Calculated properties

Calculations on an isolated pair of neutral Lu and Pb atoms (lowest electronic state found) with scalar-relativistic r2SCAN yield an energy separation of the two lowest-lying electronic configurations found at an internuclear distance of 0.45 Å of 0.10 eV, an energy separation of the two lowest-lying electronic configurations found at an internuclear distance of 0.6 Å of 0.64 eV, an energy separation of the two lowest-lying electronic configurations found at an internuclear distance of 0.7 Å of 0.04 eV, an energy separation of the two lowest-lying electronic configurations found at an internuclear distance of 0.8 Å of 0.03 eV, an energy separation of the two lowest-lying electronic configurations found at an internuclear distance of 0.9 Å of 0.12 eV and an energy separation of the two lowest-lying electronic configurations found at an internuclear distance of 1 Å of 0.25 eV.